DFT results

Sc2InN3 (space group P-3m1, No. 164), +3% biaxial strain in the (0001) plane ({111} of the parent cubic lattice) | r²SCANh | theoretical largest energy gap near the Fermi level 2.131 eV | theoretical occupied-unoccupied gap 2.131 eV
ordered Mg0.2Cd0.8Se0.6Te0.4 (space group Cm, No. 8) | GGA-PBE | theoretical largest energy gap near the Fermi level 0.779 eV | theoretical occupied-unoccupied gap 0.779 eV
MgCdSn2O6 (space group R3), Zn substituting for Cd, 1 in 4 | GGA-PBEsol | theoretical largest energy gap near the Fermi level 1.750 eV | theoretical occupied-unoccupied gap 1.750 eV
ordered Sn0.25Si0.75C (space group P-43m, No. 215) | HSE06+D3(BJ) | theoretical largest energy gap near the Fermi level 2.545 eV | theoretical occupied-unoccupied gap 2.545 eV
ordered Hf0.5Zr0.25Ti0.25O2 (space group I-4, No. 82), neutral native titanium interstitial (Ti_i), periodic cell with 24 atoms | revTPSS | theoretical largest energy gap near the Fermi level 2.345 eV | theoretical occupied-unoccupied gap 0.396 eV
BAl3P2As2 (space group P3m1, No. 156) | GGA-PBEsol | theoretical largest energy gap near the Fermi level 0.579 eV | theoretical occupied-unoccupied gap 0.579 eV
CdHgZnS3 (space group P3m1, No. 156) | GGA-PBEsol | theoretical largest energy gap near the Fermi level 0.409 eV | theoretical occupied-unoccupied gap 0.409 eV
H4FeMnO4 (space group P2/m, No. 10), aluminum-on-manganese substitution (AlMn), 1-in-4 replacement | LDA (remark: not the ground state) | theoretical largest energy gap near the Fermi level 0.607 eV | theoretical occupied-unoccupied gap 0.000 eV
ZnS (space group R3m, No. 160), neutral sulfur vacancy (VS) (site 4 of 4), periodic cell with 32 atoms | LAK | theoretical largest energy gap near the Fermi level 2.287 eV | theoretical occupied-unoccupied gap 2.287 eV [experimental value: undoped ZnS (phase not stated): band gap 3.7 eV (bulk)]
Mg6CdO7 (space group R-3m, No. 166), chlorine-on-oxygen substitution (ClO) (site 1 of 4), with 4.76% chlorine | GGA-PBEsol | theoretical largest energy gap near the Fermi level 2.121 eV | theoretical occupied-unoccupied gap 0.000 eV
GeSi2N4 (space group P21/m, No. 11), neutral interstitial hydrogen (H_i), periodic cell with 28 atoms | LDA (remark: doubtful: the moment doesn't fit the electron count, so bands are partly filled on this k-mesh) | theoretical largest energy gap near the Fermi level 2.328 eV | theoretical occupied-unoccupied gap 0.000 eV
ordered In0.75Ga0.25Se0.5S0.5 (space group P3m1, No. 156), ε_biaxial = -3%, strain plane (0001) | PBEsol+D3(BJ) | theoretical largest energy gap near the Fermi level 1.168 eV | theoretical occupied-unoccupied gap 1.168 eV
2H-MoTe2 (space group P63/mmc), under +1% of biaxial strain in the (0001) plane | r²SCAN+rVV10 | theoretical largest energy gap near the Fermi level 0.758 eV | theoretical occupied-unoccupied gap 0.758 eV [experimental value: MoTe2 (P63/mmc): band gap 1.04 eV (unstrained, layered flake in photodetector)]
W2SSeTe2 (space group P3m1), neutral H interstitial, 24-atom cell | r²SCAN | theoretical largest energy gap near the Fermi level 0.535 eV | theoretical occupied-unoccupied gap 0.000 eV
3C-SiC, phosphorus-on-carbon substitution (PC), 1-in-27 replacement | HSE | theoretical largest energy gap near the Fermi level 2.023 eV | theoretical occupied-unoccupied gap 0.000 eV [experimental value: undoped SiC (3C, F-43m): band gap 2.2 eV (bulk)]
ordered W0.5Mo0.5Te2 (space group P-6m2, No. 187), neutral interstitial hydrogen (H_i), periodic cell with 24 atoms | LDA | theoretical largest energy gap near the Fermi level 0.445 eV | theoretical occupied-unoccupied gap 0.000 eV